Calculated properties

Nb3Mn2Pd (I41/amd) by r²SCAN → modulus of elasticity in shear 26 GPa, Young's modulus E 73 GPa
Mn11As4Te5 (#67) by r2SCAN+rVV10 → modulus of elasticity in shear 20 GPa, Young's modulus E 50 GPa
ScCaCCl (#186) by r²SCAN → modulus of elasticity in shear 28 GPa, Young's modulus E 74 GPa
WMoO6 (Fm-3m) by PBEsol → modulus of elasticity in shear 116 GPa, Young's modulus E 296 GPa
MgZr(BO3)2 (C2/c) by r²SCAN → modulus of elasticity in shear 95 GPa, Young's modulus E 242 GPa
SnPtIr5ScB (#44) by r²SCAN → modulus of elasticity in shear 118 GPa, Young's modulus E 308 GPa
CoTe (cobalt monotelluride) (#194) by r²SCAN → modulus of elasticity in shear 45 GPa, Young's modulus E 114 GPa
FeMn4Ge (#65) by r²SCAN → modulus of elasticity in shear 58 GPa, Young's modulus E 147 GPa